Computed values

LiAsI4 (C2/c)
functional: r2SCAN+rVV10
volume: 34 Å³ per atom